First-principles data

[r2SCAN+rVV10] MoSb [P4/nmm]: bulk modulus = 68 GPa
[DFT (r2SCAN)] In₃GaP₄ [P4̄3m, No. 215]: electron density of states mass = 0.093 m_e, effective density of conduction states at 300 K = 7.1e+17 per cm³, distance to the next conduction band = 0.75 eV, hole mass = 0.51 m_e, hole density of states mass = 1.7 m_e, effective density of valence states at 300 K = 5.5e+19 per cm³
[r2SCAN shifted to the HSE06 gap] Pm(SeO3)F [P21/m]: refractive index at 589 nm (nearly perpendicular to the bc plane) = 1.60, refractive index at 589 nm (along b) = 1.73, refractive index at 589 nm (at 8° from c) = 1.79
[r2SCAN+U] TlPu₂Br₆ [P3̄1m, No. 162]: sizes of spin moments (with spin-orbit coupling, Pu) = 5.04 μB, net spin moment (with spin-orbit coupling) = 10.72 μB per formula unit
[DFT (r2SCAN)] Ti₂Pd₉In [P4/mmm, No. 123]: volume = 15 Å³/atom
[DFT (r2SCAN)] PdPtCuAg [R3m, No. 160]: interband ε2 (3 eV) = 11, interband ε2 (5 eV) = 5.1
[r2SCAN+U] Ca₂NiCoSi₄O₁₂ [C2, No. 5]: bulk over shear modulus = 1.83, longitudinal sound speed = 7.46 km/s, transverse sound speed = 4.19 km/s, mean sound speed = 4.67 km/s, Debye temperature = 624 K, minimum lattice thermal conductivity = 1.8 W/(m K)
[r2SCAN+U] NiCr(PO₄)₂ [P1, No. 1]: volume = 12 Å³/atom
[r2SCAN+rVV10] ZnGa₂Te₂S₂ [C2, No. 5]: electron density of states mass = 0.26 m_e, effective density of conduction states at 300 K = 3.3e+18 per cm³, distance to the next conduction band = 1.13 eV, hole mass = 0.38 m_e, hole density of states mass = 1.3 m_e, effective density of valence states at 300 K = 3.9e+19 per cm³
[DFT (r2SCAN)] ScNi₂Al₅ [I4/mmm, No. 139]: absorption of a small sphere in water (400 to 700 nm) = 13 μm²/μm³, absorption of a small sphere in water (700 to 1350 nm) = 6.5 μm²/μm³
[DFT (r2SCAN)] Mg₃Ga₃Al [C2/m, No. 12]: unscreened plasma energy of free electrons = 5.05 eV, least unscreened plasma energy over polarisations = 3.86 eV, lowest plasmon = 13.39 eV, sunlight absorbed by an opaque piece = 32 %, daylight through a 10 nm film = 9 %, width of hyperbolic range = 0.00 eV
[DFT (r2SCAN)] NbCo₈ [I4/mmm, No. 139]: interband ε2 (0.5 eV) = 99, interband ε2 (0.75 eV) = 55, interband ε2 (1 eV) = 42, interband ε2 (1.25 eV) = 44, interband ε2 (1.5 eV) = 41, interband ε2 (2 eV) = 31
[r2SCAN+U+rVV10] Na6CoBr8 [R-3m]: hole mass (in the ab plane) = 3.0 m_e, hole mass (along c) = 2.9 m_e
[r2SCAN+U] NiFe₂V₃(PO₄)₆ [P1, No. 1]: electron density of states mass = 19 m_e, effective density of conduction states at 300 K = 2e+21 per cm³, distance to the next conduction band of its spin = 0.00 eV, distance to the conduction bottom of the other spin = 0.00 eV, hole density of states mass = 15 m_e, effective density of valence states at 300 K = 1.5e+21 per cm³
[DFT (r2SCAN)] Ni₂RuIr₂ [Immm, No. 71]: unscreened plasma energy of free electrons = 5.99 eV, least unscreened plasma energy over polarisations = 5.25 eV, plasmonic quality −ε1/ε2 at 633 nm = 0.72, sunlight absorbed by an opaque piece = 23 %, daylight through a 10 nm film = 10 %, width of hyperbolic range = 0.00 eV
[r2SCAN shifted to the HSE06 gap] TlPm(SeO₄)₂ [C2/m, No. 12]: refractive index at long wavelengths = 1.71, electronic permittivity = 2.93, refractive index at 589 nm = 1.74, birefringence at long wavelengths = 0.041, birefringence at 589 nm = 0.043, Abbe number = 40
[DFT (r2SCAN)] TiVMo [P3m1, No. 156] (remark: metallic, and in good metals electrons carry most of the heat): bulk over shear modulus = 2.82, longitudinal sound speed = 5.93 km/s, transverse sound speed = 2.91 km/s, mean sound speed = 3.27 km/s, Debye temperature = 393 K, minimum lattice thermal conductivity = 1.1 W/(m K)
[DFT (r2SCAN)] La₂Ir₄InSi₃ [P4̄m2, No. 115]: mean Bader basin volume (La) = 19.7 Å³, mean Bader basin volume (Ir) = 23.1 Å³, mean Bader basin volume (In) = 16.1 Å³, mean Bader basin volume (Si) = 12.5 Å³
[r2SCAN+rVV10] C5H5CuN6O [P21/c]: shear modulus = 7.2 GPa, Young's modulus = 19.6 GPa, Poisson ratio = 0.37, density = 2.11 g/cm³, hydrostatic bulk modulus = 17.8 GPa, universal anisotropy index = 9.2
[DFT (r2SCAN)] Zr4AgIn3 [I4/mmm]: states at the Fermi level = 0.84 per eV per atom
[r2SCAN+rVV10] AuSn₄Sb₅ [I4/mmm, No. 139]: nearest neighbours (Au–Sb) = 2.77 Å, nearest neighbours (Sn–Sb) = 3.00 Å
[DFT (r2SCAN)] Mg₂Rh₃ [C2/m, No. 12]: states at the Fermi level per eV per atom of its element (Rh 4d) = 0.68
[DFT (r2SCAN)] RbMgZnF6 [Imma]: energy of formation = -2.8 eV/atom
[DFT (r2SCAN)] Ba₆ZnIn₅ [Cmmm, No. 65]: permittivity at 633 nm (ε1) = -10, permittivity at 633 nm (ε2) = 17